Computed values

Task: estimate the r2SCAN result for PbGe2Te3 in Cm (-2% equibiaxial strain in (001)) (remark: doubtful).
Answer: static dielectric constant κ 48.5

Task: estimate the PBEsol result for Rb3WO3F3 in R3 (sheared by +4.5% between the [1-100] and [11-20] axes).
Answer: static dielectric constant κ 8.4

Q: What does r2SCAN give for calcium peroxide in C2/c (uniaxial [010] strain of +2%)?
A: The static dielectric constant κ is 9.0.

Task: estimate the PBEsol result for KBrF2 in P63/mmc (lattice parameters set to RbBrF2 values).
Answer: static dielectric constant κ 6.9

Task: estimate the LDA result for In2SeCl4 in I4/mmm (remark: doubtful).
Answer: static dielectric constant κ 21.5

Q: What does PBEsol give for BeInAlTeSe3 in P1 (at 6 gigapascals)?
A: The static dielectric constant κ is 10.9.

Q: What does r2SCAN give for YSeO3F in P21/m (uniaxial [100] strain of -0.75%)?
A: The static dielectric constant κ is 8.0.

Q: What does PBEsol give for delafossite silver aluminum oxide in R-3m (+2.4% equibiaxial strain in (10-10))?
A: The static dielectric constant κ is 11.1.

Q: What does r2SCAN give for Li2TlAsI6 in R-3?
A: The static dielectric constant κ is 21.1.

Task: estimate the r2SCAN result for LaBiAl2O6 in R3 (+1% equibiaxial strain in (0001)).
Answer: static dielectric constant κ 58.3

Q: What does r2SCAN give for rock-salt silver(I) chloride in Fm-3m (uniaxial [111] strain of +1.6%)?
A: The static dielectric constant κ is 11.0.
Measurements on unstrained AgCl (cerargyrite, Fm-3m) find a static permittivity of 12.3.

Q: What does r2SCAN give for CaBi2HfO6 in R3 (at 6 gigapascals)?
A: The static dielectric constant κ is 38.2.

Q: What does PBEsol give for barium tin oxide in Cmcm?
A: The static dielectric constant κ is 27.3.
As measured, BaSnO3 (Pm-3m) has a static permittivity of 18 (298 K, at 2.5 MHz).

Q: What does r2SCAN give for Al2SiO5 in Cmcm?
A: The static dielectric constant κ is 11.3.
In the lab, Al2SiO5 (sillimanite, Pnma) shows a static permittivity of 4.8 (radio frequency).

Q: What does PBEsol give for SbB3O6 in C2?
A: The static dielectric constant κ is 8.9.

Task: estimate the PBEsol result for BaSrCd2O2S2 in P3m1.
Answer: static dielectric constant κ 11.3

Q: What does PBEsol give for Li2PbSe3 in Imm2 (remark: doubtful)?
A: The static dielectric constant κ is 12.9.

Q: What does r2SCAN give for BeCd2ZnS4 in R3m?
A: The static dielectric constant κ is 9.4.

Q: What does r2SCAN give for RbBa2O6At in R-3?
A: The static dielectric constant κ is 12.3.

Q: What does PBEsol give for H4PbNCl3 in R3 (sheared by +1.12% between the [1-100] and [0001] axes)?
A: The static dielectric constant κ is 15.4.

Task: estimate the r2SCAN result for Na2ThP2 in P-3m1 (+4.5% uniaxial strain along [0001], other dimensions held).
Answer: static dielectric constant κ 21.4

Q: What does PBEsol give for MgO in I4/m?
A: The static dielectric constant κ is 5.1.
In experiments on MgO (periclase, Fm-3m), the static permittivity is 9.8.

Q: What does r2SCAN give for LiCuAl2S4 in I-4 (lattice parameters set to LiCuAl2Se4 values)?
A: The static dielectric constant κ is 9.3.

Task: estimate the r2SCAN result for SrGaAlTeSe3 in Aem2.
Answer: static dielectric constant κ 10.3